DFT results

TaIr2Zn [Pmmm] by DFT (r2SCAN) → partial DOS of Ta 5d states at E_F per eV and Ta atom 0.69, partial DOS of Ir 5d states at E_F per eV and Ir atom 0.32, partial DOS of Zn 3d states at E_F per eV and Zn atom 0.012
Sc2Co [C2/m] by DFT (r2SCAN) → mean atoms-in-molecules (AIM) charge on Sc 1.12 e, mean atoms-in-molecules (AIM) charge on Co -2.24 e
MnS2 [Fd-3m, #227] by DFT (r2SCAN) → magnetization 0.63 T, spin polarization P at the Fermi energy 29 %
CrMnB2 [Amm2, #38] by DFT (r2SCAN) → electron occupation of the 3d subshell per chromium atom 5.2, mean energy of the filled chromium 3d states measured from the Fermi level -2.73 eV, electron occupation of the 3d subshell per manganese atom 5.7, mean energy of the filled manganese 3d states measured from the Fermi level -2.91 eV, electron occupation of the 2p subshell per boron atom 2.6, mean energy of the filled boron 2p states measured from the Fermi level -5.28 eV
Li2LaAlH8 [P-1, #2] by DFT (r2SCAN) → m_e* (15° from [100]) 0.33 m_0, electron effective mass along an axis tilted 14 degrees from [11−1] 0.82 m_0, electron effective mass along an axis tilted 14 degrees from [1−1−1] 0.91 m_0
C4H5FO2 [P21/c, #14] by r²SCAN+rVV10 → electron effective mass 3.20 m_0
Tl2HgF8 [C2/m, #12] by r²SCAN shifted to the HSE06 gap → RI at 589 nm (along b) 1.68, index of refraction at 589 nm for light polarized 27° from the c-axis 1.70, n (λ = 589 nm, E at 17° to a) 1.77
Sr2CaPd9 [R-3m, #166] by DFT (r2SCAN) → volume per atom 19 Å³/atom